DFT results

CuTaCo2 [P4/mmm], on the lattice of TiTaCo2 by GGA-PBE -> mean distance to the nearest neighbour 2.607 Å, mean distance from the Cu site to its 8 nearest neighbours 2.603 Å
KCr3O8 [C2/m] by GGA-PBEsol -> shortest distance from Cr to its first shell of neighbours 1.607 Å, longest distance from Cr to its first shell of neighbours 1.920 Å